First-principles data

LaRu$_2$GeP in #107
functional: PBEsol
formation energy from the elements: -0.9 eV atom⁻¹

MgYZn2Pb in I-4m2
functional: HSEsol
remark: without LO-TO splitting
highest Γ-point phonon frequency: 265 1/cm